Calculated properties

MACE-MPA-0 (machine-learned potential) predicts that Sn2HfBa3O9 in No. 123 has a cell volume per atom of 15 Å³/atom.